DFT results

When an In atom (neighbours O at 2.06, 2.10 and 2.26 Å; nearest metal Zn at 2.76 Å; 2.35 Å from the defect) with the most spin in its sphere at an O vacancy holding one H (charge 0; as H on metal; the missing O was bonded to 2 In and 1 Zn; nearest metals Zn at 1.7 Å, In at 2.3 Å, In at 2.4 Å, Ga at 3.2 Å and Ga at 3.7 Å) in low-density a-InGaZnO4 model with ρ = 4.75 g·cm⁻³ is calculated with r2SCAN meta-GGA (remark: not checked against measurements; a learned potential made the glass; this method's Ga and In couplings were 30 to 70% too small in two measured radicals; the isotropic part lacks core polarization; this form is never the stable one in HSE06), the Fermi contact term for ¹¹⁵In is 4792 MHz, the weakest principal hyperfine coupling to the indium-115 nucleus is 4709 MHz, the intermediate-magnitude principal value of the ¹¹⁵In hyperfine tensor is 4719 MHz and the A_max(¹¹⁵In) (hyperfine principal value of largest magnitude) is 4948 MHz.